Calculated properties

compound & space group & case & theory & remark & result \\
\hline
Cs3TaO4 & I-42m & - & HSE06 & - & lattice constant a 6.210 Å; lattice constant c 11.57 Å; density 4.790 g/cm³; mean distance to the nearest neighbour 2.277 Å; shortest distance between two atoms 1.857 Å \\
LaIr2GaGe & P4/nmm, #129 & (100)-oriented surface, 6.3 Å film & rev-vdW-DF2 & - & work function 4.13 eV \\
Mg2Mo3O8 & P63mc & Zn substituting for Mo, 1 in 6 & r2SCAN & doubtful: a label or description may not fit the structure that was computed & substitution energy 1.75 eV \\
fergusonite YTaO4 & C2/c, #15 & O-site As (3-fold site), 1 in 16 & rev-vdW-DF2 & doubtful: differences from other cells or methods may come from unequal k-meshes, smearings or other settings & largest spin moment on one atom 0.244 μB \\